DFT results

Compound; Case; Functional; Remark; Segregation energy at the most stable site, relative to a substitutional site in bulk NiSi2 (negative = favorable segregation) [eV]
Ru substituting for Si at the Σ11 (113)[1-10] symmetric tilt grain boundary in fluorite NiSi2; one solute atom per 0.72 nm²; r²SCAN; not checked against measurements; -0.81